r2SCAN meta-GGA predicts that Br4Cl2K2Nb(110) surface in #12 (11.7 Å film) has a mean nearest-neighbour distance of 2.669 Å, a separation of the film's two opposite outermost atomic planes of 9.236 Å and a minimum atomic pair distance r_min of 2.390 Å.
r2SCAN meta-GGA gives Sr2Zn3(110) surface in #64 (9.9 Å film) a mean nearest-neighbour distance of 2.798 Å, a separation of the film's two opposite outermost atomic planes of 9.320 Å and a minimum atomic pair distance r_min of 2.515 Å.
r2SCAN meta-GGA predicts that Ta7V6(10-11) surface in #166 (8.6 Å film) has a mean nearest-neighbour distance of 2.583 Å, a separation of the film's two opposite outermost atomic planes of 7.808 Å and a minimum atomic pair distance r_min of 2.150 Å.
r2SCAN+D3(BJ) gives a sheet of PdZrWSe6 in Cm (2 layers) a mean nearest-neighbour distance of 2.526 Å, a thickness d from the bottommost to the topmost atom of 10.02 Å and an average spacing between adjacent layers of 6.133 Å.
HSE06 hybrid DFT gives orthorhombic BeN2Si(010) surface in #33 (8.6 Å film) a mean nearest-neighbour distance of 1.686 Å, a separation of the film's two opposite outermost atomic planes of 7.199 Å and a minimum atomic pair distance r_min of 1.614 Å.
r2SCAN meta-GGA gives the (100) surface of Nb2Si in I4/mcm (9.2 Å film) a mean nearest-neighbour distance of 2.598 Å, a separation of the film's two opposite outermost atomic planes of 7.540 Å and a minimum atomic pair distance r_min of 2.557 Å.
r2SCAN meta-GGA gives ordered Ta0.5Nb0.5As0.5P0.5(010) surface in #8 (5.1 Å film) a mean nearest-neighbour distance of 2.477 Å, a separation of the film's two opposite outermost atomic planes of 3.515 Å and a minimum atomic pair distance r_min of 2.389 Å.
DFT (PBEsol) gives a (010) film of FrLi2As (about 14 Å thick (on the ordered crystal's own axes), with In for the outermost Li) a mean nearest-neighbour distance of 2.884 Å, a thickness d from the bottommost to the topmost atom of 14.03 Å and a minimum distance d_min from a substitution site to any atom in the rest of the slab of 2.918 Å.
r2SCAN meta-GGA gives FeRhTaZn(110) surface in #216 (10.6 Å film) a mean nearest-neighbour distance of 2.553 Å, a separation of the film's two opposite outermost atomic planes of 8.912 Å and a minimum atomic pair distance r_min of 2.476 Å.
r2SCAN meta-GGA gives CdPb2S3(001) surface in #71 (12.1 Å film) a mean nearest-neighbour distance of 2.717 Å, a separation of the film's two opposite outermost atomic planes of 10.16 Å and a minimum atomic pair distance r_min of 2.549 Å.
DFT (PBEsol) predicts that a (100)-oriented film of Al8Mo2Nb (about 14 Å thick (on the ordered crystal's own axes), with Co for the outermost Al) has a mean nearest-neighbour distance of 2.588 Å, a thickness d from the bottommost to the topmost atom of 12.52 Å and a minimum distance d_min from a substitution site to any atom in the rest of the slab of 2.400 Å.
HSE06 hybrid DFT gives Ga2N7Sc5(100) surface in #12 (9.8 Å film) a mean nearest-neighbour distance of 2.046 Å, a separation of the film's two opposite outermost atomic planes of 10.10 Å and a minimum atomic pair distance r_min of 1.948 Å.
HSE06 hybrid DFT predicts that BaS3Te(001) surface in #62 (22.0 Å film) has a mean nearest-neighbour distance of 2.534 Å, a separation of the film's two opposite outermost atomic planes of 20.93 Å and a minimum atomic pair distance r_min of 2.341 Å.
r2SCAN meta-GGA gives IrMnTiZn(110) surface in #216 (8.5 Å film) (remark: doubtful) a mean nearest-neighbour distance of 2.533 Å, a separation of the film's two opposite outermost atomic planes of 6.922 Å and a minimum atomic pair distance r_min of 2.464 Å.
r2SCAN meta-GGA gives AuMgPtSc(110) surface in #216 (6.9 Å film) a mean nearest-neighbour distance of 2.744 Å, a separation of the film's two opposite outermost atomic planes of 4.840 Å and a minimum atomic pair distance r_min of 2.655 Å.
r2SCAN meta-GGA gives Nb2O8TiW(010) surface in #65 (3.4 Å film) a mean nearest-neighbour distance of 1.933 Å, a separation of the film's two opposite outermost atomic planes of 2.554 Å and a minimum atomic pair distance r_min of 1.922 Å.
r2SCAN meta-GGA predicts that InRh2Sn(100) surface in #139 (6.5 Å film) has a mean nearest-neighbour distance of 2.736 Å, a separation of the film's two opposite outermost atomic planes of 4.816 Å and a minimum atomic pair distance r_min of 2.663 Å.
HSE06 hybrid DFT gives the (100) surface of HgZn4S3Se2 in Imm2 (5.9 Å film) a mean nearest-neighbour distance of 2.365 Å, a separation of the film's two opposite outermost atomic planes of 4.361 Å and a minimum atomic pair distance r_min of 2.292 Å.
r2SCAN meta-GGA predicts that the (10-10) surface of HfMo2N3 in P6322 (13.0 Å film) has a mean nearest-neighbour distance of 2.137 Å, a separation of the film's two opposite outermost atomic planes of 11.70 Å and a minimum atomic pair distance r_min of 2.036 Å.
r2SCAN+rVV10 gives a 2D form of AsMnS4 in #12 (2 layers) a mean nearest-neighbour distance of 2.337 Å, a thickness d from the bottommost to the topmost atom of 8.495 Å and an average spacing between adjacent layers of 5.769 Å.
HSE06 hybrid DFT predicts that the (110) surface of LiCl in F-43m (15.4 Å film) has a mean nearest-neighbour distance of 2.331 Å, a separation of the film's two opposite outermost atomic planes of 13.59 Å and a minimum atomic pair distance r_min of 2.261 Å.
r2SCAN meta-GGA predicts that CaBe2Ge2-type Pd2Sb2Sr(100) surface (9.3 Å film) has a mean nearest-neighbour distance of 2.748 Å, a separation of the film's two opposite outermost atomic planes of 7.333 Å and a minimum atomic pair distance r_min of 2.587 Å.
r2SCAN meta-GGA gives AuCa3Pd2(110) surface in #123 (4.9 Å film) a mean nearest-neighbour distance of 2.828 Å, a separation of the film's two opposite outermost atomic planes of 2.774 Å and a minimum atomic pair distance r_min of 2.796 Å.
r2SCAN meta-GGA predicts that the (100) surface of Ca3Mg2Ga in Cmmm (8.0 Å film) has a mean nearest-neighbour distance of 3.198 Å, a separation of the film's two opposite outermost atomic planes of 5.785 Å and a minimum atomic pair distance r_min of 3.078 Å.